First-principles data

monoclinic Sn4Cu2Ni in C2/m, -1% uniaxial strain along [001]
functional: PBEsol
density of states within about 0.2 eV of the Fermi level: 0.346 states/eV per atom
energy relative to the unstrained cell: 0.560 meV/atom
uniaxial stress, positive in tension: -1.096 GPa

tetragonal Ag2AuZr in I-4m2
functional: PBEsol
volume: 17.8 Å³ per atom

tetragonal PtRh5 in P4/mmm
functional: HSE06
volume: 13.8 Å³ per atom

rhombohedral GaTi2C in R3m
functional: PBEsol
bulk modulus: 149 GPa

tetragonal Ru2YSrGe2 in P4mm, on the lattice of SrCaRu2Ge2
functional: r²SCAN
resistivity at 300 K: 94.8 μΩ cm

orthorhombic mercuric fluoride (HgF2) in Pnma, +3% uniaxial strain along [100], other dimensions held
functional: PBEsol
remark: without LO-TO splitting
highest zone-center phonon frequency: 356 cm⁻¹

tetragonal SnAg in I4_1/amd
functional: r²SCAN
volume: 21.7 Å³ per atom

cubic PdScP in F-43m
functional: vdW-DF-cx
hole mass (harmonic mean over directions): 0.234 m_e
shear modulus (Hill average): 41.90 GPa
Young's modulus (Hill average): 113.4 GPa
elastic constant C11: 160.4 GPa
elastic constant C12: 113.2 GPa

Ta8Al in I4/mmm
functional: HSE06
volume: 17.9 Å³ per atom

tetragonal InGa3Ba in I4mm
functional: LDA
remark: without LO-TO splitting
highest zone-center phonon frequency: 187 cm⁻¹

orthorhombic AuTa4 in Fmmm, -3% biaxial strain in the (010) plane, other dimensions held
functional: v2-sregTM
density of states within about 0.2 eV of the Fermi level: 0.836 states/eV per atom

Zn2Cd3S3Te2 in C2
functional: PBEsol+D3(BJ)
remark: doubtful: it includes the strain energy of another functional's geometry
energy of mixing from Zn5S3Te2 and Cd5S3Te2 in the C2 structure: 4.680 meV/atom

monoclinic SnK4GeSe2Te2 in Pm
functional: BEEF-vdW
hole mass (harmonic mean over directions): 0.559 m_e
energy of mixing from K2SnSeTe and K2GeSeTe in the P21/m structure: -0.186 meV/atom

tetragonal Cu3MoTi4 in P4/mmm
functional: EAM (force field)
remark: without LO-TO splitting
highest zone-center phonon frequency: 251 cm⁻¹

tetragonal NaK5O2Po in P4/mmm
functional: PBEsol
lowest optical phonon at the zone centre (negative if imaginary): 67.57 cm⁻¹

monoclinic CuMgKSe2 in P2/c, at 4 GPa
functional: PET-OMat-S (machine-learned potential)
volume: 23.1 Å³ per atom